Simulation summary

| crystal | case | theory | remark | energy of the molecule beside the bond before it reacts (relative to the free gas and the empty glass) [eV] |
|---|---|---|---|---|
| SrTiO3 in non-crystalline form | reaction Ti-O + H2 → Ti-H + H-O of one molecule with one Ti-O bond, at one 1.8 Å bond picked as typical, with the attacked Ti bonded to 4 O, and the leaving O to 1 Ti and 4 Sr at angles of 83°, 86°, 106° and 120° to the bond | r2SCAN on r2SCAN+rVV10 geometries | not checked against measurements; a learned potential made the glass; the search is unsure in glasses with a metal | -0.03 |